DFT results

Formula & Space group & Theory & Remark & Magnetization M [μB/atom] \\
\hline
Cr5O12 & R32 & r2SCAN+U & - & 0.00 \\
Li2ThTeO6 & P4_2/m & DFT-r2SCAN & - & 0.00 \\
CoO2 & Pnnm & r2SCAN+U & - & 0.33 \\
La4Yb3Rh4Te5 & R-3m & DFT-PBE & - & 0.00 \\
Cs2LiCr3F12 & R-3m & r2SCAN+U & the magnetic order is undecided & 0.50 \\
Zn4SbPI2 & I-4 & HSEsol & - & 0.00 \\
PaUTe8 & P4/mcc & DFT-r2SCAN & the magnetic order is undecided & 0.00 \\
VBN2 & C2/m & DFT-r2SCAN & - & 0.00 \\
LiAlSiO4 & I2_12_12_1 & DFT-r2SCAN & - & 0.00 \\
CuZn2AlPo4 & Pmn2_1 & DFT-r2SCAN & - & 0.00 \\
Cs3AgSe2 & Ibam & DFT-r2SCAN & - & 0.00 \\
CsSnF5 & P4/mmm & r2SCAN+rVV10 & - & 0.00 \\
SrCa2Cl6 & Immm & r2SCAN+rVV10 & - & 0.00 \\
Cs3As2Cl9 & P-3m1 & r2SCAN+rVV10 & - & 0.00 \\
LiLuO2 & P21/c & DFT-r2SCAN & - & 0.00 \\
Bi2WO6 & Aea2 & DFT-PBE & - & 0.00 \\